Calculated properties

At the r2SCAN+rVV10 with dielectric-dependent hybrid r2SCAN band edges level, CdSnP2(100) (I-42d)/ZnSe(100) (F-43m), lattice match 2 (remark: not checked against measurements) shows a valence offset (film less substrate) of 0.35 eV and a conduction offset (film less substrate) of -1.11 eV. According to r2SCAN+rVV10 with HSE06 band edges, NaHoS2(0001) (R-3m)/MgF2(110) (P42/mnm) (remark: 4f levels left out) has a valence offset (film less substrate) of 7.59 eV and a conduction offset (film less substrate) of 1.07 eV. At the r2SCAN+rVV10 with HSE06 band edges level, ZnS(110) (F-43m)/BaPdS2(110) (Cmcm) shows a valence offset (film less substrate) of -0.99 eV and a conduction offset (film less substrate) of 1.21 eV. At the r2SCAN+rVV10 level, InGaSb2(001) (P-4m2) [zincblende (100)]/ZnTe(100) (F-43m), lattice match 2 (remark: not checked against measurements) shows a valence offset (film less substrate) of 0.47 eV and a conduction offset (film less substrate) of -1.26 eV. At the r2SCAN+rVV10 with HSE06 band edges level, Fm-3m MgO(100) on Imma Zn2SnO4(010) [spinel (110)] shows a valence offset (film less substrate) of -0.66 eV and a conduction offset (film less substrate) of 3.22 eV. At the r2SCAN+rVV10 with HSE06 band edges level, SiO2(110) (I-42d)/LaBO3(101) (Pnma) shows a valence offset (film less substrate) of -0.53 eV and a conduction offset (film less substrate) of 0.57 eV. According to r2SCAN+rVV10 with HSE06 band edges, SiC(100) (F-43m)/AgYTe2(001) (P-421m) has a valence offset (film less substrate) of -1.50 eV and a conduction offset (film less substrate) of -0.71 eV. At the r2SCAN+rVV10 with HSE06 band edges level, Sb2Se3(100) (Pnma)/AlInP2(100) (P-4m2) [zincblende (110)] shows a valence offset (film less substrate) of -0.23 eV and a conduction offset (film less substrate) of -1.08 eV. At the r2SCAN+rVV10 with HSE06 band edges level, InSe(0001) (R3m)/Li2S(111) (Fm-3m) shows a valence offset (film less substrate) of -0.45 eV and a conduction offset (film less substrate) of -3.65 eV. At the r2SCAN+rVV10 with HSE06 band edges level, LiTaO3(11-20) (R3c)/CaO(100) (Fm-3m) shows a valence offset (film less substrate) of -1.76 eV and a conduction offset (film less substrate) of -1.83 eV. At the r2SCAN+rVV10 with dielectric-dependent hybrid r2SCAN band edges level, F-43m AlAs(111)B on F-43m AlP(111)A, fit 4 (remark: not checked against measurements) shows a valence offset (film less substrate) of 0.69 eV and a conduction offset (film less substrate) of 0.38 eV. According to r2SCAN+rVV10 with HSE06 band edges, KPrO2(0001) (R-3m)/MoTe2(0001) (P63/mmc) (remark: 4f levels left out) has a valence offset (film less substrate) of 0.29 eV and a conduction offset (film less substrate) of 4.11 eV. At the r2SCAN+rVV10 with HSE06 band edges level, FeP2(001) (Pnnm)/Zr3GeO8(101) (I-42m) shows a valence offset (film less substrate) of 3.03 eV and a conduction offset (film less substrate) of -1.07 eV. At the r2SCAN+rVV10 with HSE06 band edges level, ZnSiAs2(100) (I-42d)/Si3Ge(110) (P-4m2) [diamond structure (100)], lattice match 2 (remark: not checked against measurements) shows a valence offset (film less substrate) of 0.05 eV and a conduction offset (film less substrate) of 0.91 eV. According to r2SCAN+rVV10 with HSE06 band edges, P312 SrGeTeO6(11-22) on P-3m1 Ge2Sb2Te5(0001) has a valence offset (film less substrate) of -3.28 eV and a conduction offset (film less substrate) of 1.63 eV. According to r2SCAN+rVV10 with HSE06 band edges, Ba3MgNb2O9(01-11) (P-3m1)/PbTiO3(100) (Pm-3m) has a valence offset (film less substrate) of -1.10 eV and a conduction offset (film less substrate) of 0.45 eV. According to r2SCAN+rVV10 with HSE06 band edges, GaAs(110) (F-43m)/Na2HgO2(110) (I4/mmm) has a valence offset (film less substrate) of 2.61 eV and a conduction offset (film less substrate) of 1.12 eV. At the r2SCAN+rVV10 with HSE06 band edges level, Cu3PSe4(110) (Pmn21)/MnF2(100) (P42/mnm) shows a valence offset (film less substrate) of 1.79 eV and a conduction offset (film less substrate) of -1.96 eV. At the r2SCAN+rVV10 with HSE06 band edges level, SnF4(001) (I4/mmm)/Ag2SiS3(001) (P21/c) shows a valence offset (film less substrate) of -4.77 eV and a conduction offset (film less substrate) of -1.73 eV. According to r2SCAN+rVV10 with HSE06 band edges, Cmc21 Si2N2O(100) on Pnma TaVO5(100) has a valence offset (film less substrate) of 0.31 eV and a conduction offset (film less substrate) of 3.47 eV. At the r2SCAN+rVV10 with HSE06 band edges level, GeSe(100) (Pnma)/BN(0001) (P63/mmc) shows a valence offset (film less substrate) of 1.89 eV and a conduction offset (film less substrate) of -2.30 eV. At the r2SCAN+rVV10 with HSE06 band edges level, C2/c SrGeO3(10-1) on P4/nmm LiOH(001) shows a valence offset (film less substrate) of -0.86 eV and a conduction offset (film less substrate) of -1.78 eV. At the r2SCAN+rVV10 with HSE06 band edges level, CoF2(100) (P42/mnm)/KH(110) (Fm-3m) shows a valence offset (film less substrate) of -0.91 eV and a conduction offset (film less substrate) of -0.45 eV. According to r2SCAN+rVV10 with HSE06 band edges, F-43m InAs(110) on F-43m CdSe(110), fit 2 (remark: this method missed its lab check) has a valence offset (film less substrate) of 0.89 eV and a conduction offset (film less substrate) of -0.21 eV.